DFT results

formula	symmetry	system	theory	computed band gap [eV]
Zr8Sn	-	(110) film, about 14 Å thick ({100} on the underlying cubic axes), with Ti for the outermost Zr	r²SCAN	0.00
scandium niobium boride (ScNbB3)	Cmcm	(001) facet, 9.3-Å-thick slab	PBEsol	0.00